First-principles data

protolysis reaction ScCl3(g) + (CH3)2NNH2(g) → Sc(CH3N(CH3)NH)Cl2(g) + HCl(g); collision-limit rate theory on PBE0-D3(BJ)//ωB97X-D3(BJ) (remark: the same calculation in ωB97M-V missed its lab check on rates; no saddle was found, and the real rate may be far lower; the pair may be trapped as a complex); base-10 logarithm of an upper limit to the limiting high-pressure rate constant k<sub>∞</sub> in cm³ molecule⁻¹ s⁻¹ at 100 °C -12.6; base-10 logarithm of an upper limit to the limiting high-pressure rate constant k<sub>∞</sub> in cm³ molecule⁻¹ s⁻¹ at 200 °C -12.1; base-10 logarithm of an upper limit to the limiting high-pressure rate constant k<sub>∞</sub> in cm³ molecule⁻¹ s⁻¹ at 300 °C -11.8; base-10 logarithm of an upper limit to the limiting high-pressure rate constant k<sub>∞</sub> in cm³ molecule⁻¹ s⁻¹ at 400 °C -11.5
Pca2_1 HfO<sub>2</sub> (001) slab in vacuum (6 cation layers), polar axis c, with 1 × (O²⁻ added on the positive face and O²⁻ taken off on the negative face) per 26 Å² cell, faces named by its polarization as cut; HSE06 on r2SCAN+rVV10 geometries (remark: not checked against measurements); polymorph energy of the bulk from which the slab was cut, measured from the monoclinic (P21/c) bulk 72.4 meV per cation
fourth transition state in the aqueous cleavage of the Si-O bond of Si(NH2)3-OSiH3 (a cluster model of silicon oxynitride) by HF with H3O⁺, 3 further explicit waters, etchant at 1 mol/L, its parts already together, associative path; at this point: H transfer; ωB97M-V/SMD//B3LYP-D4; Si-O WBO (bond to leaving group) 0.59; IAO charge on the central Si atom 1.80 e; q<sub>IAO</sub>(leaving O) -1.04 e
second intermediate species formed as H<sub>3</sub>PO<sub>4</sub> splits the silicon–oxygen bond of Si(OH)<sub>3</sub>-OSi(OH)<sub>3</sub> (a cluster mimicking SiO<sub>2</sub>) in aqueous solution, 3 further explicit waters, etchant at 1 mol/L, associative path; at this point: adduct; B3LYP-D4/C-PCM; d(Si–O) for the bond to the leaving group 1.911 Å
Cl-covered Ir(111) (1.0 Cl atoms per nm² on the terrace), etch step *IrCl2 + *Cl → IrCl3(g) (the Ir is an adatom, and takes Cl from the terrace), 1.02 nm² cell; RPBE//r2SCAN+rVV10 (remark: not checked against measurements; the initial surface has a lower form); E(adsorbed product, lowest form found) − E(reactant state) -0.14 eV
rutile-phase TiO<sub>2</sub> containing 1 La and 1 Sb in place of Ti atoms per 8 formula units, lowest arrangement found, stress-free, space group C2, the ideal rutile cell's axes a ≤ b; PBEsol (remark: not checked against measurements; the rutile cell is partly reconstructed; functionals give different forms of the rutile cell); unit-cell dimension a 4.736 Å; b 4.736 Å; cell length c 3.151 Å; volume per f.u. 35.22 Å^3; largest cell-angle deviation Δθ<sub>max</sub> from 90° 4.2 °
AlN in the amorphous state, one H2O molecule, at one cell's lowest site, centred 1.83 Å from the nearest atom of the undisturbed glass, closest contact H to N 1.36 Å; r2SCAN on r2SCAN+rVV10 geometries (remark: not checked against measurements; a learned potential made the glass; bonds of the glass change; for the intact gas, which may also react with the glass); E(host + dissolved gas) − E(host) − E(free gas) 3.12 eV
3C-SiC, V<sub>C</sub>-V<sub>C</sub> complex, 3C polytype, charge +1, spin 1/2, about Cs symmetry, nucleus: Si with 4 C at 1.88 to 1.92 Å, 3.1 Å from the atom with the most spin, mean of 2 alike; HSE06 (remark: the isotropic part lacks core polarization); isotropic part of the ²⁹Si hyperfine tensor -8.43 MHz; axial component b of the ²⁹Si hyperfine tensor (A∥ = a + 2b) -0.90 MHz
pair of neutral Se and Hg atoms in vacuum, lowest electronic state found, spin-unrestricted; scalar-relativistic Hartree-Fock (remark: unlike r2SCAN's); net unpaired electron count at an internuclear distance of 0.35 Å 2; net unpaired electron count at an internuclear distance of 0.6 Å 2; net unpaired electron count at an internuclear distance of 0.7 Å 2; net unpaired electron count at an internuclear distance of 0.8 Å 2; net unpaired electron count at an internuclear distance of 2.2 Å 2
gaseous PtCp(OH)⁺, doublet, cation of: (cyclopentadienyl)(hydroxo)platinum; ωB97X-D3(BJ); length of the shortest bond between central Pt and ligand C 2.152 Å; longest Pt–C distance from the central atom to a ligand 2.303 Å; Pt–O separation 1.856 Å; ∠(Cp_cent–Pt–O) 164 °
normal Ga-O bond near the interface of a-HfO<sub>2</sub> on a-InGa<sub>3</sub>Zn<sub>2</sub>O<sub>8</sub>, 1.6 Å into the amorphous InGa3Zn2O8 from interface 2, total charge 0, reaction: among the atoms of Ga-O + H2, a step that breaks Ga-O, In-O, In-O, Hf-O, Hf-H and H-H and forms In-H, O-Hf and O-H; r2SCAN + transition-state theory with a kT/h prefactor (remark: one path at one site in one model; a more direct path may be much lower; the reactants have a lower arrangement; not checked against measurements); base-10 logarithm of the zero-point-corrected forward rate in s⁻¹ at 125 °C -1.3; base-10 logarithm of the zero-point-corrected forward rate in s⁻¹ at 400 °C 4.7
2×1-reconstructed Si(100) slab with both atoms of every dimer singly F-terminated, Al atom (in C5H13AlO; bonded to 2 C and O, and to F of the surface) of reacted AlMe2(OiPr) (turned into C5H13AlFO (with F from the slab, on Si)), coverage 0.85 per nm²; PBEsol ΔSCF on r2SCAN+rVV10 geometries (remark: not checked against measurements; other products may be lower); Al 2p3/2 BE shift from Al coordinated to O and 2 C in dimethylaluminum isopropoxide (DMAI) vapor -0.34 eV
cubic Mo (space group Im-3m), atomic Cl_ads on the (110) face, unreconstructed, with the step along [1-11], on the vicinal (5 4 -1) surface with terraces 11.5 Å wide, one Cl per 8.1 Å of step, with Cl at the step, bonded to 2 Mo of the terrace and 1 Mo of the step's foot; PBEsol; z − z(unrelaxed step edge) -0.35 Å; lateral offset from the unrelaxed step edge toward the lower terrace 3.19 Å; shortest chlorine-molybdenum distance 2.43 Å
CN(ads) on Ru(10-15), 1.35 nm² cell; r2SCAN+rVV10//rev-vdW-DF2 (remark: lies above a mixture of thinner and denser layers in rev-vdW-DF2); adlayer energy of formation normalized per adsorbate, 10.3 adsorbates per nm², reference gases CH<sub>4</sub>, NH<sub>3</sub> and H<sub>2</sub> 2.23 eV
(111)-oriented SrTiO<sub>3</sub>/LaAlO<sub>3</sub> perovskite superlattice, 1 and 1 cation planes in turn, stress-free, space group I-4, pseudocubic axes a ≤ b ≤ c; PBEsol on r2SCAN+rVV10 geometries (remark: not checked against measurements; its symmetry isn't settled); a-axis Born effective charge averaged over the O atoms -2.68 e; average Z*<sub>bb</sub>(O) -2.68 e; average Born effective charge of O along the c axis -2.73 e
O vacancy near the interface of monoclinic-phase HfO<sub>2</sub>(001) on an amorphous SiO<sub>2</sub> layer, 2.5 Å into the monoclinic HfO2 from interface 1, total charge 0, reaction: among the atoms of the O vacancy + H2, a step that breaks Hf-H and forms Hf-H and Hf-H; HISS (remark: one path at one site in one model; the start was held apart, and is no minimum; the path dips below its end; the products have a lower arrangement; not checked against measurements); energy difference between final and initial states, E<sub>f</sub> − E<sub>i</sub> -1.00 eV